First-principles data

Q: What does DFT-r2SCAN give for MgSc4C2S(11-20) [P-6m2] (8.4-Å-thick slab)?
A: The E_vac − E_F is 3.2 eV.

Q: What does DFT-HSE06 give for a (001)-oriented slab of WNiSi (≈10-Å-thick layer with the outermost W substituted by Co, indices in the ordered crystal's lattice basis) (remark: doubtful)?
A: The E_vac − E_F is 4.7 eV.

Task: estimate the HSEsol result for MgBe2P2(11-20) [P-3m1] (9.1-Å-thick slab).
Answer: theoretical band gap E_g 1.5 eV

Task: estimate the DFT-r2SCAN result for RbCu2I3(100) [Pnma] (13.9-Å-thick slab).
Answer: valence band maximum below the vacuum level 4.6 eV

Q: What does vdW-DF2 give for a Bi dopant on a Te site (Bi_Te) (site 4 of 4) in Cd3Zn5S4Te4 [P3m1] (1 of 12 replaced) (remark: doubtful: the moment doesn't fit the electron count, so bands are partly filled on this k-mesh)?
A: The net spin magnetic moment per cell is 0.738 μ_B and the largest local spin magnetic moment μ_spin is 0.154 μ_B.

Q: What does DFT-PBEsol give for Y4ScSe4 [I4/m]?
A: The elastic stiffness c33 is 190.5 GPa, the elastic stiffness c44 is 18.83 GPa, the isotropic Poisson ratio (VRH) is 0.311, the longitudinal sound velocity v_l (polycrystalline) is 4.638 km s⁻¹, the shear sound speed (polycrystalline) is 2.430 km s⁻¹ and the Debye temperature Θ_D from the average sound velocity is 280.9 K.

Q: What does DFT-r2SCAN give for a Sb dopant on an In site (Sb_In) in chalcopyrite CuInSe2 (1 of 8 replaced)?
A: The unit-cell parameter a is 5.832 Å, the c-axis length is 11.70 Å, the mean distance between the dopant and its 4 nearest neighbours is 2.779 Å and the relative change in volume per atom is 1.268 %.

Q: What does EV93 give for Pd substituting for Ag in Ca2AgO6I [R3] (1 in 4)?
A: The net spin magnetic moment per cell is 0.999 μ_B and the largest local spin magnetic moment μ_spin is 0.736 μ_B.

Q: What does DFT-PBEsol give for Ag5Cu [P4/mmm]?
A: The near-Fermi-level density of states (DOS, window half-width ≈ 0.4 eV) is 0.272 states/eV per atom.

Q: What does mBEEF give for a N dopant on an O site (N_O) (site 5 of 7) in LaTi3O7 [P21/m] (1 of 28 replaced) (remark: doubtful: it includes the strain energy of another functional's geometry)?
A: The substitution energy E_sub is 2.7 eV.

Task: estimate the DFT-PBEsol result for Mn substituting for Fe in NaFeO2 [Pc] (1 in 8) (remark: doubtful: it relaxed to a cell whose proportions differ from the given one's by over 8%).
Answer: net spin magnetic moment per cell 1 μ_B and largest local spin magnetic moment μ_spin 3.296 μ_B

Q: What does PBEsol+DMFT give for a Li dopant on a Fe site (Li_Fe) (15-fold site) in xifengite (Fe5Si3) (1 of 20 replaced)?
A: The maximum dynamically screened moment of a d shell in the paramagnetic state is 1.013 μ_B and the maximum instantaneous local moment of a d shell is 1.953 μ_B.